1. amorphous InGaZnO4 of low density (5.24 g/cm³), O atom (bonded to 1 In, 1 Ga and 1 Zn; 3.54 Å from the defect) at interstitial H (charge +1; as a hydroxyl; nearest metals Zn at 2.5 Å, Zn at 2.6 Å, Zn at 2.6 Å, In at 2.7 Å and In at 3.2 Å): r2SCAN meta-GGA (remark: such values missed their lab check; a learned potential made the glass; includes a lasting rearrangement of the glass) ¹⁷O quadrupole coupling constant (C_Q) 4.19 MHz, asymmetry parameter of the nuclear quadrupole interaction 0.80